Computed values

Within PBEsol on HSE06 geometries, a W-for-Ti substitution (WTi) in rutile titania (q = 0, S = 1, approx. Cs point group) is found to have an integrated spin density summed over all O sites of 0.17 electrons, an integrated spin density summed over all Ti sites of 1.42 electrons and an integrated spin density summed over all W sites of 0.41 electrons.

Within HSE06 hybrid DFT, Sc on Zr's site next to a vacancy of O in monoclinic ZrO2 in P21/c (charge +2, spin 1/2, on the O site with 3 Zr at a mean 2.09 Å, about C1 symmetry) is found to have an integrated spin density summed over all O sites of 1.03 electrons, an integrated spin density summed over all Sc sites of -0.01 electrons and an integrated spin density summed over all Zr sites of -0.02 electrons.

Within HSE06 hybrid DFT, an oxygen divacancy (VO–VO) in tetragonal zirconium orthosilicate in I4_1/amd (-1 charge state, S = 1/2, symmetry close to C2) (remark: this charge is never the stable one) is found to have an integrated spin density summed over all O sites of 0.20 electrons, an integrated spin density summed over all Si sites of 0.03 electrons and an integrated spin density summed over all Zr sites of 0.77 electrons.

A Pt-for-Ti substitution (PtTi) in tetragonal strontium titanium oxide (+1 charge state, S = 1/2, symmetry close to C1) was studied in r2SCAN on HSE06 geometries (remark: some of the distortion may be the host's own), where its integrated spin density summed over all O sites equals 0.61 electrons, its integrated spin density summed over all Pt sites equals 0.40 electrons, its integrated spin density summed over all Sr sites equals 0.01 electrons and its integrated spin density summed over all Ti sites equals -0.01 electrons.

A Zr-for-Y substitution (ZrY) in cubic yttrium(III) oxide in Ia-3 (net charge 0, electron spin 1/2, host Y site with 6 bonds to O averaging 2.28 Å, symmetry close to C3) was studied in PBEsol on HSE06 geometries, where its integrated spin density summed over all O sites equals 0.39 electrons, its integrated spin density summed over all Y sites equals 0.23 electrons and its integrated spin density summed over all Zr sites equals 0.39 electrons.

Within HSE06 hybrid DFT, a complex of a Zn-for-Sn substitution and a Zn-for-Sn substitution (ZnSn–ZnSn) in tetragonal rutile stannic oxide (-3 charge state, S = 1/2, symmetry close to Cs) is found to have an integrated spin density summed over all O sites of 1.01 electrons, an integrated spin density summed over all Sn sites of -0.01 electrons and an integrated spin density summed over all Zn sites of 0.00 electrons.

Within DD-PBE0 on HSE06 geometries, Re on Si's site in α-quartz SiO2 in P3221 (charge +2, spin 1/2, about C2 symmetry) is found to have an integrated spin density summed over all O sites of 0.31 electrons, an integrated spin density summed over all Re sites of 0.68 electrons and an integrated spin density summed over all Si sites of 0.01 electrons.